DD-PBE0 on HSE06 geometries run on beta-trisilicon tetranitride, titanium–boron complex (Ti_Si–B_Si), charge 0, spin 1/2, about Cs symmetry, nucleus: Si with 4 N at 1.73 to 1.74 Å, 3.36 Å from the atom with the most spin, mean of 2 alike (remark: the isotropic part lacks core polarization) finished: ²⁹Si a_iso = 3.71 MHz, A_dip(²⁹Si) (A∥ = A_iso + 2A_dip) = -0.45 MHz